Compound & Space group & System & Theory & Result \\
\hline
PbSi3CGe3 & R3m & on the lattice of SnSi3CGe3 & r²SCAN & average nearest-neighbor distance ⟨d$_{NN}$⟩ 2.180 Å; ⟨d$_{NN}$⟩ (Pb site, 4-fold coordination) 2.526 Å \\
Ti2NbMo3 & Cmmm & +2.4% biaxial strain in the (001) plane, other dimensions held & GGA-PBEsol & average nearest-neighbor distance ⟨d$_{NN}$⟩ 2.693 Å; shortest Ti–neighbor distance in the first coordination shell 2.666 Å; longest Ti–X distance (X = first-shell neighbor) 3.244 Å \\
GeBi$_{2}$Te$_{4}$ & - & atomically thin sheet, under an in-plane biaxial strain of +0.5% & GGA-PBEsol & average nearest-neighbor distance ⟨d$_{NN}$⟩ 3.001 Å; vertical height h between the lowest and highest atoms 11.05 Å; shortest Bi–neighbor distance in the first coordination shell 3.027 Å; longest Bi–X distance (X = first-shell neighbor) 3.223 Å \\
CoAl & R-3m & +1% biaxial strain in the (0001) plane, other dimensions held & GGA-PBE & average nearest-neighbor distance ⟨d$_{NN}$⟩ 2.478 Å; shortest Al–neighbor distance in the first coordination shell 2.511 Å; longest Al–X distance (X = first-shell neighbor) 2.871 Å \\
CaLaNi$_{2}$C$_{6}$ & Fm-3m, No. 225 & cell parameters taken from CaLaNi$_{2}$O$_{6}$ & GGA-PBEsol & average nearest-neighbor distance ⟨d$_{NN}$⟩ 2.026 Å; ⟨d$_{NN}$⟩ (C site, 2-fold coordination) 1.871 Å \\
Al$_{3}$N$_{2}$P & P3m1, No. 156 & cell parameters taken from Ga$_{3}$N$_{2}$P & GGA-PBEsol & average nearest-neighbor distance ⟨d$_{NN}$⟩ 1.998 Å; mean first-shell distance at the Al site 1.999 Å \\
CaPbSn$_{2}$O$_{6}$ & P4mm, No. 99 & cell parameters taken from CaPbTi$_{2}$O$_{6}$ & GGA-PBEsol & average nearest-neighbor distance ⟨d$_{NN}$⟩ 2.057 Å; ⟨d$_{NN}$⟩ (Sn site, 5-fold coordination) 1.948 Å \\
alpha-TiO & - & under biaxial strain of -3% in the (001) plane, other dimensions fixed & GGA-PBE & average nearest-neighbor distance ⟨d$_{NN}$⟩ 2.007 Å; shortest O–neighbor distance in the first coordination shell 1.990 Å; longest O–X distance (X = first-shell neighbor) 2.142 Å \\